Calculated properties

r²SCAN gives Cu2GaInO4 (P-3m1, No. 164) a calculated width of the largest electronic gap close to EF of 0.667 eV and a calculated gap between the highest occupied and lowest unoccupied levels of 0.667 eV.
In experiments on SiC (P63mc), the band gap is 3.28 eV (4H, p-type). LDA predicts that 4H-SiC (P63mc) has a calculated width of the largest electronic gap close to EF of 2.272 eV and a calculated gap between the highest occupied and lowest unoccupied levels of 2.272 eV.